According to hybrid DFT (HSE06), Co on La's site in hexagonal La2O3 [P-3m1] (charge +3, spin 5/2, about Cs symmetry, nucleus: La with 7 O at 2.32 to 2.75 Å, 3.4 Å from the atom with the most spin, mean of 2 alike) (remark: hardly checked against measurements for such a metal; a lower, rearranged state exists; the isotropic part lacks core polarization) has a smallest-magnitude principal value of the HFC tensor A(¹³⁹La) of 4.98 MHz, a lanthanum-139 principal hyperfine constant A<sub>2</sub> (second largest in magnitude) of 5.42 MHz and a lanthanum-139 principal hyperfine constant A<sub>zz</sub> (largest in magnitude) of 10.6 MHz.